Relaxed structures from a DFT study of these cases:
- the F-S pair (F off-centre on a vacant Mo site and S on Mo's site) in Mo (Im-3m); 108-site supercell
- F off-centre on a vacant Mo site in Mo (Im-3m); 108-site supercell
- S on Mo's site in Mo (Im-3m); 108-site supercell

They can include metastable forms, forms that only their symmetry keeps from distorting, and reference structures, such as a clean host or a free molecule. Many lattices were held, and may come from another functional. Learned potentials proposed many of the starting structures, and made any amorphous part.

A supercell with F in place of Mo and S in place of Mo (1 F, 106 Mo and 1 S atoms), relaxed in r2SCAN:
108
Lattice="0 -9.4647 -9.4647 9.4647 -9.4647 0 -9.4647 -9.4647 0" pbc="T T T"
Mo -0.015 -22.089 -9.455
Mo -3.119 -22.047 -9.459
Mo 6.31 -18.972 -9.457
Mo -6.31 -18.929 -9.463
Mo 3.161 -12.624 -9.462
Mo 0.01 -25.224 -9.45
Mo 3.117 -15.759 -9.449
Mo 1.54 -23.657 -7.882
Mo -4.726 -20.498 -7.887
Mo -1.547 -20.488 -7.883
Mo 1.58 -20.505 -7.889
Mo 4.727 -20.51 -7.884
Mo -7.895 -17.348 -7.888
Mo -4.738 -17.35 -7.888
Mo -1.581 -17.349 -7.889
Mo 1.575 -17.349 -7.886
Mo 4.752 -17.337 -7.915
Mo 7.89 -17.35 -7.915
Mo -4.744 -14.196 -7.886
Mo -1.592 -14.196 -7.886
Mo 1.538 -14.188 -7.878
Mo 4.61 -14.19 -7.88
Mo -1.576 -11.043 -7.883
Mo 1.575 -11.04 -7.888
F -2.696 -23.622 -7.847
Mo -3.1 -22.058 -6.284
Mo 0.004 -22.081 -6.306
Mo -3.157 -18.923 -6.312
Mo 0.013 -18.923 -6.307
Mo 3.168 -18.918 -6.323
Mo 6.308 -18.921 -6.318
Mo -6.31 -15.774 -6.31
Mo -3.157 -15.775 -6.303
Mo 0.001 -15.774 -6.307
Mo 3.161 -15.771 -6.314
Mo 6.346 -15.769 -6.273
Mo 9.45 -15.765 -6.315
Mo -6.308 -12.613 -6.303
Mo -3.154 -12.616 -6.306
Mo 0.008 -12.609 -6.299
Mo 3.171 -12.629 -6.32
Mo -0.006 -9.458 -6.315
Mo 3.148 -9.469 -6.312
Mo -1.58 -20.516 -4.742
Mo 1.566 -20.522 -4.748
Mo -4.746 -17.361 -4.731
Mo -1.573 -17.362 -4.737
Mo 1.588 -17.359 -4.728
Mo 4.745 -17.345 -4.746
Mo -7.884 -14.199 -4.73
Mo -4.737 -14.194 -4.735
Mo -1.576 -14.193 -4.733
Mo 1.575 -14.198 -4.73
Mo 4.738 -14.197 -4.724
Mo 7.918 -14.193 -4.713
Mo -4.737 -11.036 -4.727
Mo -1.587 -11.036 -4.727
Mo 1.58 -11.031 -4.721
Mo 4.742 -11.049 -4.739
Mo -1.583 -7.879 -4.744
Mo 1.563 -7.876 -4.745
Mo -3.148 -18.939 -3.164
Mo 0.021 -18.942 -3.167
Mo -3.155 -15.767 -3.197
Mo 0.002 -15.778 -3.161
Mo 3.155 -15.772 -3.154
Mo 3.148 -12.622 -3.159
Mo -6.306 -9.473 -3.164
Mo -3.146 -9.466 -3.157
Mo 0.008 -9.473 -3.163
Mo 3.157 -9.467 -3.157
Mo -3.158 -6.314 -3.157
Mo -9.452 -12.617 -3.149
Mo -6.296 -12.633 -3.144
Mo -3.156 -12.628 -3.147
Mo -0.006 -12.625 -3.149
Mo 6.308 -12.622 -3.149
Mo 0.002 -6.317 -3.148
Mo 3.157 -6.309 -3.15
Mo -1.562 -17.378 -1.603
Mo 1.562 -17.345 -1.571
Mo -4.713 -14.225 -1.563
Mo -1.574 -14.225 -1.575
Mo 1.57 -14.198 -1.573
Mo 4.726 -14.198 -1.575
Mo -4.72 -11.056 -1.571
Mo -1.583 -11.054 -1.569
Mo 1.563 -11.055 -1.566
Mo -7.876 -11.038 -1.585
Mo 4.719 -11.041 -1.586
Mo 7.891 -11.047 -1.587
Mo -4.745 -7.895 -1.586
Mo -1.581 -7.892 -1.583
Mo 1.585 -7.9 -1.591
Mo 4.75 -7.877 -1.567
Mo -1.581 -4.734 -1.575
Mo 1.575 -4.731 -1.575
S -3.057 -16.023 -0.249
Mo 3.14 -15.775 -0.001
Mo 3.155 -12.62 0
Mo 6.308 -12.613 0
Mo -3.158 -9.467 -0.004
Mo 0.002 -9.457 -0.007
Mo 3.157 -9.459 0
Mo -3.159 -6.309 0.001
Mo 0.001 -6.311 -0.001
Mo 0.001 -3.152 0.001
Mo 0.002 -0.006 -0.003

A supercell with F in place of Mo and S in place of Mo (1 F, 106 Mo and 1 S atoms), relaxed in r2SCAN:
108
Lattice="0 -9.4647 -9.4647 9.4647 -9.4647 0 -9.4647 -9.4647 0" pbc="T T T"
Mo -0.012 -25.229 -9.454
Mo -0.012 -22.095 -9.454
Mo 3.153 -22.085 -9.463
Mo -6.315 -18.925 -9.464
Mo 3.15 -18.934 -9.464
Mo -6.312 -15.773 -9.463
Mo -3.159 -15.773 -9.463
Mo -3.159 -12.621 -9.463
F -2.902 -23.662 -7.887
Mo 1.545 -23.662 -7.887
Mo -4.705 -20.458 -7.887
Mo -1.555 -20.505 -7.887
Mo 1.574 -20.515 -7.887
Mo 4.729 -20.508 -7.887
Mo -4.736 -17.35 -7.887
Mo -1.578 -17.352 -7.887
Mo 1.578 -17.359 -7.887
Mo 4.76 -17.401 -7.887
Mo 7.91 -17.354 -7.887
Mo -7.891 -17.344 -7.887
Mo -4.745 -14.197 -7.887
Mo -1.594 -14.197 -7.887
Mo 1.475 -14.197 -7.887
S 3.966 -14.197 -7.887
Mo -1.578 -11.042 -7.887
Mo 1.578 -11.035 -7.887
Mo -0.012 -25.229 -6.32
Mo -3.127 -22.05 -6.276
Mo -0.012 -22.095 -6.32
Mo -3.154 -18.913 -6.305
Mo 0.002 -18.93 -6.311
Mo 3.15 -18.934 -6.311
Mo -6.312 -15.773 -6.311
Mo -3.159 -15.773 -6.311
Mo -0.004 -15.782 -6.302
Mo 3.17 -15.792 -6.292
Mo 6.338 -15.808 -6.276
Mo -6.312 -12.621 -6.311
Mo -3.159 -12.621 -6.311
Mo -0.004 -12.612 -6.302
Mo 3.17 -12.602 -6.292
Mo -3.154 -9.481 -6.305
Mo 0.002 -9.464 -6.311
Mo 3.15 -9.46 -6.311
Mo -1.596 -20.526 -4.751
Mo -1.596 -7.868 -4.751
Mo 1.556 -20.512 -4.738
Mo -4.745 -17.359 -4.725
Mo -1.575 -17.363 -4.721
Mo 1.585 -17.363 -4.722
Mo 4.749 -17.338 -4.746
Mo -7.891 -14.197 -4.74
Mo -4.736 -14.197 -4.734
Mo -1.578 -14.197 -4.732
Mo 1.578 -14.197 -4.725
Mo 4.76 -14.197 -4.684
Mo 7.91 -14.197 -4.73
Mo 4.749 -11.056 -4.746
Mo -4.745 -11.035 -4.725
Mo -1.575 -11.031 -4.721
Mo 1.585 -11.031 -4.722
Mo 1.556 -7.882 -4.738
Mo -3.149 -18.929 -3.155
Mo 0.005 -18.929 -3.155
Mo -3.154 -15.78 -3.171
Mo 0.002 -15.774 -3.155
Mo 3.15 -15.773 -3.15
Mo -6.315 -12.621 -3.159
Mo -3.154 -12.614 -3.171
Mo 0.002 -12.62 -3.155
Mo 3.15 -12.621 -3.15
Mo -6.305 -9.465 -3.155
Mo -3.149 -9.465 -3.155
Mo 0.005 -9.465 -3.155
Mo 3.16 -9.465 -3.155
Mo 0.002 -6.309 -3.155
Mo 3.15 -6.309 -3.159
Mo 0.002 -3.156 -3.155
Mo 6.311 -12.614 -3.138
Mo -3.154 -6.315 -3.138
Mo -1.596 -17.333 -1.558
Mo 1.556 -17.346 -1.572
Mo -4.705 -14.197 -1.626
Mo -1.555 -14.197 -1.58
Mo 1.574 -14.197 -1.569
Mo 4.729 -14.197 -1.576
Mo -4.716 -11.056 -1.563
Mo -1.596 -11.061 -1.558
Mo -7.88 -11.031 -1.588
Mo 1.556 -11.048 -1.572
Mo 4.72 -11.035 -1.585
Mo 7.89 -11.031 -1.589
Mo -4.745 -7.894 -1.585
Mo -1.575 -7.899 -1.589
Mo 1.585 -7.898 -1.588
Mo 4.749 -7.873 -1.563
Mo -1.578 -4.732 -1.577
Mo 1.578 -4.732 -1.585
Mo -3.127 -15.808 -0.034
Mo -6.295 -12.602 -0.017
Mo -3.127 -12.586 -0.034
Mo 0.002 -9.465 0.001
Mo 6.311 -9.481 -0.005
Mo -3.154 -9.448 -0.005
Mo -0.004 -6.318 -0.008
Mo 3.17 -6.327 -0.017
Mo -0.004 -3.147 -0.008
Mo 0.002 0 0.001

A supercell with F in place of Mo and S in place of Mo (1 F, 106 Mo and 1 S atoms), relaxed in r2SCAN:
108
Lattice="0 -9.4647 -9.4647 9.4647 -9.4647 0 -9.4647 -9.4647 0" pbc="T T T"
Mo 6.302 -22.084 -9.461
Mo -6.309 -18.928 -9.46
Mo 3.155 -18.931 -9.46
Mo -3.162 -15.775 -9.461
F -2.627 -23.662 -7.885
Mo 1.532 -23.662 -7.854
Mo -4.72 -20.499 -7.878
Mo -1.559 -20.49 -7.886
Mo 1.572 -20.509 -7.892
Mo 4.724 -20.512 -7.894
Mo -1.587 -17.352 -7.876
Mo 4.744 -17.36 -7.878
Mo 7.906 -17.369 -7.886
Mo -7.892 -17.35 -7.892
Mo -4.741 -17.347 -7.894
Mo 1.577 -17.349 -7.888
Mo -4.752 -14.197 -7.896
Mo -1.588 -14.197 -7.885
Mo 1.559 -14.197 -7.876
Mo 4.653 -14.197 -7.888
Mo -1.587 -11.042 -7.876
Mo 1.577 -11.045 -7.888
Mo -3.124 -22.053 -6.27
Mo -0.019 -22.081 -6.311
Mo 3.153 -22.082 -6.315
Mo -3.157 -18.919 -6.312
Mo 0.006 -18.918 -6.305
Mo 3.152 -18.929 -6.313
Mo -6.312 -15.777 -6.315
Mo -3.156 -15.77 -6.31
Mo 0.001 -15.775 -6.308
Mo 3.161 -15.773 -6.315
Mo 6.341 -15.806 -6.27
Mo 9.446 -15.777 -6.311
Mo -3.156 -12.624 -6.31
Mo 0.001 -12.619 -6.308
Mo 3.161 -12.621 -6.315
Mo -3.157 -9.475 -6.312
Mo 0.006 -9.476 -6.305
Mo 3.152 -9.465 -6.313
Mo -1.588 -20.503 -4.74
Mo 1.564 -20.518 -4.745
Mo -4.736 -17.365 -4.733
Mo 1.584 -17.356 -4.72
Mo -1.569 -17.342 -4.719
Mo 4.731 -17.332 -4.729
Mo -7.89 -14.197 -4.744
Mo -4.736 -14.197 -4.736
Mo -1.571 -14.197 -4.729
Mo 1.585 -14.197 -4.735
Mo 4.736 -14.197 -4.727
Mo 7.912 -14.197 -4.718
Mo -1.569 -11.052 -4.719
Mo 4.731 -11.062 -4.729
Mo -4.736 -11.029 -4.733
Mo 1.584 -11.038 -4.72
Mo -1.588 -7.891 -4.74
Mo 1.564 -7.876 -4.745
Mo -3.147 -18.929 -3.154
Mo 0.004 -18.936 -3.156
Mo -6.309 -15.768 -3.157
Mo -3.157 -15.777 -3.162
Mo 0.009 -15.778 -3.153
Mo 3.164 -15.782 -3.16
Mo -6.309 -12.626 -3.157
Mo -3.157 -12.617 -3.162
Mo 0.009 -12.616 -3.153
Mo 3.164 -12.612 -3.16
Mo -6.306 -9.475 -3.158
Mo -3.147 -9.465 -3.154
Mo 0.004 -9.458 -3.156
Mo 3.159 -9.455 -3.158
Mo 6.316 -12.617 -3.149
Mo -3.149 -6.312 -3.149
Mo 0.006 -6.311 -3.147
Mo 0.006 -3.153 -3.147
Mo 1.568 -17.374 -1.585
Mo -1.578 -17.347 -1.572
Mo -4.712 -14.197 -1.581
Mo -1.57 -14.197 -1.605
Mo 4.747 -14.197 -1.594
Mo -7.881 -11.03 -1.587
Mo -4.719 -11.048 -1.569
Mo -1.578 -11.047 -1.572
Mo 1.568 -11.02 -1.585
Mo 4.715 -11.042 -1.585
Mo 7.883 -11.04 -1.575
Mo -4.75 -7.887 -1.585
Mo -1.582 -7.889 -1.575
Mo 1.583 -7.899 -1.587
Mo 4.746 -7.881 -1.569
Mo -1.586 -4.732 -1.572
Mo 1.578 -4.732 -1.573
S 1.478 -14.197 -1.267
Mo -3.111 -15.814 -0.028
Mo -0.012 -15.795 -0.001
Mo 3.135 -15.762 -0.015
Mo -6.3 -12.62 0
Mo -3.111 -12.58 -0.028
Mo -0.012 -12.599 -0.001
Mo 3.135 -12.632 -0.015
Mo -3.16 -9.454 -0.005
Mo 0 -9.455 0.001
Mo 6.305 -9.476 -0.005
Mo 0 -6.309 0
Mo 3.164 -6.309 0
Mo 0 -3.155 0
Mo 0 -0.009 0.001

A supercell with F in place of Mo and S in place of Mo (1 F, 106 Mo and 1 S atoms), relaxed in r2SCAN:
108
Lattice="0 -9.4647 -9.4647 9.4647 -9.4647 0 -9.4647 -9.4647 0" pbc="T T T"
Mo 3.148 -22.097 -9.463
Mo -3.154 -18.918 -9.462
Mo 3.156 -18.933 -9.463
Mo -3.162 -15.77 -9.461
Mo -3.158 -12.62 -9.457
Mo 0 -12.613 -9.462
Mo 3.159 -12.625 -9.459
Mo -0.019 -22.071 -9.449
S -0.377 -24.798 -9.024
Mo 1.521 -23.665 -7.891
Mo -4.73 -20.498 -7.89
Mo -1.559 -20.481 -7.879
Mo 1.578 -20.514 -7.88
Mo 4.731 -20.508 -7.892
Mo -7.881 -17.353 -7.901
Mo 1.58 -17.353 -7.893
Mo 4.742 -17.358 -7.885
Mo -4.731 -17.347 -7.889
Mo -1.578 -17.346 -7.889
Mo 7.92 -17.328 -7.916
Mo -4.751 -14.191 -7.881
Mo -1.588 -14.191 -7.882
Mo 1.558 -14.199 -7.889
Mo 4.645 -14.195 -7.885
Mo -1.582 -11.031 -7.883
Mo 1.574 -11.047 -7.887
F -2.65 -23.597 -7.822
Mo -0.003 -22.069 -6.294
Mo -3.112 -22.04 -6.265
Mo -6.327 -18.913 -6.332
Mo -3.167 -18.918 -6.298
Mo 0.003 -18.917 -6.309
Mo 3.16 -18.931 -6.309
Mo -6.317 -15.772 -6.323
Mo -3.158 -15.767 -6.31
Mo 0 -15.772 -6.303
Mo 3.159 -15.769 -6.316
Mo 6.331 -15.807 -6.269
Mo 9.446 -15.758 -6.296
Mo -6.303 -12.618 -6.308
Mo -3.16 -12.612 -6.302
Mo -0.002 -12.614 -6.304
Mo 3.162 -12.611 -6.301
Mo -3.15 -9.468 -6.316
Mo 0.002 -9.458 -6.322
Mo -1.582 -20.506 -4.732
Mo 1.563 -20.516 -4.741
Mo -4.745 -17.355 -4.73
Mo -1.581 -17.351 -4.739
Mo 1.586 -17.362 -4.74
Mo 4.743 -17.345 -4.741
Mo -7.886 -14.19 -4.739
Mo -4.734 -14.202 -4.734
Mo -1.582 -14.193 -4.721
Mo 1.574 -14.197 -4.737
Mo 4.735 -14.199 -4.724
Mo 7.906 -14.189 -4.706
Mo 4.742 -11.051 -4.741
Mo -4.741 -11.037 -4.727
Mo -1.574 -11.038 -4.729
Mo 1.577 -11.034 -4.724
Mo -1.587 -7.881 -4.744
Mo 1.558 -7.874 -4.743
Mo 0.007 -18.929 -3.155
Mo -6.309 -15.773 -3.159
Mo -3.146 -15.774 -3.165
Mo 0.018 -15.797 -3.159
Mo 3.154 -15.775 -3.156
Mo -6.305 -12.618 -3.156
Mo -3.15 -12.626 -3.158
Mo -3.152 -9.468 -3.158
Mo 0.004 -9.466 -3.157
Mo 3.165 -9.479 -3.169
Mo 0.005 -6.315 -3.158
Mo -3.134 -18.916 -3.142
Mo 3.143 -18.915 -3.14
Mo 0.002 -12.632 -3.148
Mo 3.138 -12.642 -3.139
Mo 6.298 -12.608 -3.144
Mo -3.154 -6.307 -3.143
Mo 0.003 -3.154 -3.143
Mo -1.582 -17.368 -1.594
Mo 1.58 -17.365 -1.59
Mo -4.723 -14.195 -1.584
Mo -1.545 -14.226 -1.554
Mo 1.584 -14.211 -1.579
Mo 4.734 -14.199 -1.572
Mo -4.722 -11.05 -1.57
Mo -1.587 -11.054 -1.571
Mo 1.558 -11.053 -1.564
Mo -7.879 -11.05 -1.588
Mo 4.72 -11.04 -1.58
Mo 7.884 -11.049 -1.577
Mo -4.727 -7.897 -1.587
Mo -1.578 -7.893 -1.583
Mo 1.583 -7.898 -1.588
Mo 4.739 -7.881 -1.571
Mo -1.578 -4.734 -1.572
Mo 1.58 -4.738 -1.579
Mo 6.305 -6.365 -0.055
Mo -3.134 -12.578 -0.033
Mo -9.447 -9.469 -0.023
Mo -6.311 -9.466 0
Mo 0.005 -9.467 -0.005
Mo 6.319 -9.475 0
Mo -6.303 -6.329 -0.019
Mo 0 -6.31 0
Mo 3.164 -6.311 -0.001
